Simulation summary

Within SevenNet-0 (machine-learned potential), ordered InGa$_{0.5}$Al$_{0.5}$O$_{3}$ (space group No. 146) ((0001) plane strained biaxially by -3%) is found to have an E$_{strained}$ − E$_{unstrained}$ of 23.60 meV/atom and a mean in-plane stress σ$_{∥}$ (positive = tensile) of -11.66 GPa. perovskite MgGeO$_{3}$ (space group No. 62) ((001) plane strained biaxially by +0.5%) was studied in LDA, where its E$_{strained}$ − E$_{unstrained}$ equals 0.635 meV/atom and its mean in-plane stress σ$_{∥}$ (positive = tensile) equals 2.251 GPa. Within PBE+rVV10L, a free-standing 2D crystal of BiInSe$_{3}$ (in-plane strain: +3%, biaxial) is found to have an E$_{strained}$ − E$_{unstrained}$ of 13.45 meV/atom and an avg. in-plane σ$_{2D}$ (tension > 0) of 2.373 N/m. RbPb$_{2}$PBr$_{2}$ (space group No. 187) (+2% biaxial strain in (0001), no Poisson relaxation) was studied in PET-MAD-S 1.6 (machine-learned potential), where its E$_{strained}$ − E$_{unstrained}$ equals 5.001 meV/atom and its mean in-plane stress σ$_{∥}$ (positive = tensile) equals 1.191 GPa. GeSiN$_{2}$O (space group No. 9) (+3% biaxial strain in (001), no Poisson relaxation) was studied in PBE (remark: doubtful), where its E$_{strained}$ − E$_{unstrained}$ equals 19.49 meV/atom. O3-NaScO$_{2}$ (space group No. 166) ((0001) plane strained biaxially by +3%) was studied in PBE, where its E$_{strained}$ − E$_{unstrained}$ equals 19.22 meV/atom and its mean in-plane stress σ$_{∥}$ (positive = tensile) equals 8.369 GPa. Ag (space group Fm-3m) (+1.2% uniaxial strain along [110]) was studied in EAM (force field), where its E$_{strained}$ − E$_{unstrained}$ equals 0.607 meV/atom and its tension-positive uniaxial stress equals 0.927 GPa. Within PBEsol, ordered BeZnS$_{0.5}$Te$_{1.5}$ (space group No. 8) ((001) plane strained biaxially by +1%) is found to have an E$_{strained}$ − E$_{unstrained}$ of 1.401 meV/atom and a mean in-plane stress σ$_{∥}$ (positive = tensile) of 1.040 GPa. Within PBE, a sheet of Hf2TiS3Se3 (+1% biaxial strain in its plane) is found to have an E$_{strained}$ − E$_{unstrained}$ of 1.909 meV/atom and an avg. in-plane σ$_{2D}$ (tension > 0) of 0.853 N/m. Within PET-OMAD-S (machine-learned potential), ordered W$_{0.5}$Mo$_{0.5}$O$_{3}$ (space group No. 225) (+2.4% biaxial strain in (001), no Poisson relaxation) is found to have an E$_{strained}$ − E$_{unstrained}$ of 28.38 meV/atom and a mean in-plane stress σ$_{∥}$ (positive = tensile) of 12.97 GPa. Within PBEsol, orthorhombic ZnSb (space group Pbca) (-2% uniaxial strain along [100]) is found to have an E$_{strained}$ − E$_{unstrained}$ of 2.400 meV/atom and a tension-positive uniaxial stress of -1.624 GPa. Within PBEsol, ScAlO$_{3}$ (space group No. 8) (-0.8% strain applied along the [100] axis) is found to have an E$_{strained}$ − E$_{unstrained}$ of 0.261 meV/atom and a tension-positive uniaxial stress of -1.024 GPa. Within PBEsol, ordered Si$_{0.5}$Ge$_{0.5}$ (space group No. 8) (+3% strain applied along the [100] axis) is found to have an E$_{strained}$ − E$_{unstrained}$ of 9.944 meV/atom and a tension-positive uniaxial stress of 4.572 GPa. pyrochlore Ca$_{2}$Ta$_{2}$O$_{7}$ ((111) plane strained biaxially by +0.75%) was studied in CHGNet 0.3.0 (machine-learned potential), where its E$_{strained}$ − E$_{unstrained}$ equals 1.366 meV/atom and its mean in-plane stress σ$_{∥}$ (positive = tensile) equals 2.136 GPa. Within PBEsol, brizziite (NaSbO$_{3}$) ((0001) plane strained biaxially by +1%) is found to have an E$_{strained}$ − E$_{unstrained}$ of 2.105 meV/atom and a mean in-plane stress σ$_{∥}$ (positive = tensile) of 2.775 GPa. Fe$_{5}$CoPtNi (space group No. 123) (+1.6% strain applied along the [010] axis) was studied in MACE-MPA-0 (machine-learned potential), where its E$_{strained}$ − E$_{unstrained}$ equals 0.834 meV/atom and its tension-positive uniaxial stress equals 1.324 GPa. Within PBEsol, NiAl5 (space group C2/m) (+1.5% biaxial strain in the (001) plane) (remark: doubtful) is found to have an E$_{strained}$ − E$_{unstrained}$ of 3.550 meV/atom. MoFe2B4 (space group Immm) (+1.5% uniaxial strain along [001]) was studied in MACE-MPA-0 (machine-learned potential), where its E$_{strained}$ − E$_{unstrained}$ equals 2.586 meV/atom and its tension-positive uniaxial stress equals 6.550 GPa. Within MACE-MPA-0+D3(BJ) (machine-learned potential), ordered In$_{0.5}$Ga$_{0.5}$S$_{0.25}$Se$_{0.75}$ (space group No. 156) ((0001) plane strained biaxially by +2.4%) is found to have an E$_{strained}$ − E$_{unstrained}$ of 9.254 meV/atom and a mean in-plane stress σ$_{∥}$ (positive = tensile) of 2.212 GPa. MgTiO$_{3}$ (space group No. 12) (+4.5% biaxial strain in (001), no Poisson relaxation) was studied in PBEsol, where its E$_{strained}$ − E$_{unstrained}$ equals 42.04 meV/atom and its mean in-plane stress σ$_{∥}$ (positive = tensile) equals 12.14 GPa. Within PBEsol, LiBaGaP2 (space group I-4m2) (-1% uniaxial strain along [001]) is found to have an E$_{strained}$ − E$_{unstrained}$ of 0.556 meV/atom and a tension-positive uniaxial stress of -0.818 GPa. ordered AlP$_{0.5}$Sb$_{0.5}$ (space group No. 115) (sheared by +3.6% between the [110] and [001] axes) was studied in r²SCAN+D3(BJ), where its E$_{strained}$ − E$_{unstrained}$ equals 5.045 meV/atom and its shear component of the stress tensor equals 1.852 GPa. HfNbCrN$_{3}$ (space group No. 156) (uniaxially strained by +2% along [0001], zero transverse strain) was studied in SevenNet-l3i5 (machine-learned potential), where its E$_{strained}$ − E$_{unstrained}$ equals 2.874 meV/atom and its tension-positive uniaxial stress equals 4.355 GPa. ordered Ga$_{2}$Sb$_{0.5}$P$_{1.5}$As (space group No. 8) (+2% biaxial strain in (001), no Poisson relaxation) was studied in PBEsol, where its E$_{strained}$ − E$_{unstrained}$ equals 6.618 meV/atom and its mean in-plane stress σ$_{∥}$ (positive = tensile) equals 2.387 GPa.